{"formula": "interstitial C at the Σ5 (210)[001] symmetric tilt grain boundary in fcc Cu", "case": "one C atom per 0.14 nm² of boundary, pulled along its normal at 0 K with the lateral lattice held, 30-site bicrystal 3.6 Å across at its narrowest with boundaries 12 Å apart, strain counted from the clean bicrystal's length, tension positive", "xc": "RPBE", "remark": "not fully relaxed", "normal stress (at 15% strain) [GPa]": 8.9}